DFT results

CCSD(T)//PBE0-D3(BJ) run on the gas-phase reaction CoCp2 + H2 → CoCpH + CpH (remark: not checked against measurements; a ground state's spin is unsure; a large T1 diagnostic) finished: reaction enthalpy at 298 K = 214.9 kJ/mol